We ran DFT (r2SCAN) on ZrSi2/3C-SiC(110) and found that its interfacial energy is 2.13 J/m^2.
When the MgSe0.875S0.125/Al0.125In0.875P interface, coherently strained to (110)-oriented Al0.125In0.875P is calculated with HSE06 + SOC (remark: this method failed a lab check: barrier for electrons), the E_c(Al0.125In0.875P) - E_c(MgSe0.875S0.125) is -0.548 eV.
When MgTiO3(01-12) covered by GdNbO4(010) is calculated with r2SCAN+rVV10 with HSE06 band edges (remark: 4f levels left out), the E_v(GdNbO4) - E_v(MgTiO3) is -0.69 eV and the E_c(GdNbO4) - E_c(MgTiO3) is -0.77 eV.
When a W0.25Mo0.75Te2/WTeS van der Waals heterostructure is calculated with r2SCAN+rVV10 with HSE06 band edges (remark: this method failed a lab check: barrier for holes), the E_v(WTeS) - E_v(W0.25Mo0.75Te2) is -0.946 eV.
We ran r2SCAN+rVV10 on Ti3Al(10-10)/Ti(10-10) and found that its ideal work of separation is 4.81 J/m^2, its shortest interatomic distance across the interface is 2.87 angstrom and its contact potential V_c is -0.39 eV.
We ran r2SCAN+rVV10 on Cu3Sn(100)/Ti2AlN(0001) and found that its ideal work of separation is 3.84 J/m^2, its shortest interatomic distance across the interface is 2.51 angstrom and its contact potential V_c is -0.14 eV.
When crystalline Nb3HfC4 on amorphous ZrO2 with 7 O/nm² between them is calculated with DFT (r2SCAN) (remark: a learned potential made the glass; this method failed its lab check), the effective work function (EWF) is 3.806 eV.
When Be3W deposited on a-Al2O3 is calculated with r2SCAN with HSE06 band edges (remark: a learned potential made the glass; doubtful), the p-type SBH is 4.518 eV.